Crystal, Space group, System, Theory, Remark, Result
CaLiAuAl, No. 36, -, DFT-PBEsol, without LO-TO splitting, top zone-centre optical mode 371 cm-1
wolframite-type InTaO₄, -, uniaxial [010] strain of +1%, DFT-r2SCAN, -, softest optical mode frequency at q = 0 (negative if unstable) 107.5 cm-1; ε∞ (isotropic average) 4.493; mean long-wavelength refractive index 2.120
NaLi3Se2, P-4m2, -, DFT-PBEsol, -, volume 19.8 Å³/atom
Sr₄AsP₁₁, No. 1, -, DFT-HSE06, -, enthalpy of formation -0.69 eV/atom
Ti₂Au₂In₃Ga, No. 69, -, DFT (LDA), -, DOS within ~0.4 eV of EF 0.546 states/eV per atom
ScC₃O₆H₃, No. 160, keeping the YC₃O₆H₃ lattice, HLE16, -, calculated direct band gap 3.334 eV
BaCaZnCd, F-43m, -, DFT-HSE06, -, calculated band gap 0.00 eV
CsMgSbCl₆, No. 149, -, PET-OMat-S (machine-learned potential), -, bulk elastic modulus 14 GPa
B1 AlN, -, "+2.4% biaxial strain parallel to (001), zero out-of-plane strain", DFT-PBEsol, -, strain energy Es 16.71 meV per atom; mean in-plane normal stress in the tension-positive convention 12.84 GPa
Pb₂ZnO₂Cl₂, No. 12, -, r²SCAN+rVV10, -, volumetric mass density 7.003 g/cm3; average nearest-neighbor distance 2.242 Å; unit cell dimension a 11.46 Å; b 3.786 Å; c 7.493 Å; β angle of the conventional unit cell 121.8 degrees
PbB₂SnO₆, No. 148, -, DFT-PBEsol, -, volume 12.1 Å³/atom
Ba3GeO5, P-43m, -, MACE-MPA-0 (machine-learned potential), -, vL (polycrystal) 4.394 km s⁻¹; transverse wave speed cT in a polycrystalline solid 2.175 km s⁻¹; Debye temperature ΘD from the average sound velocity 267.6 K
VMnCd, No. 107, -, MACE-MPA-0 (machine-learned potential), -, volume 15.2 Å³/atom
Au₂Ga₂Te₃Se, No. 5, (001) in-plane biaxial strain of -2.4%, DFT-r2SCAN, without LO-TO splitting, top zone-centre optical mode 226 cm-1
LaYRu₂Co₂B₄, No. 21, uniaxial [100] strain of -0.75%, BEEF-vdW, -, volume 13.9 Å³/atom
AgHSe, No. 39, (100) in-plane biaxial strain of +2%, r²SCAN+D3(BJ), -, softest optical mode frequency at q = 0 (negative if unstable) 47.94 cm-1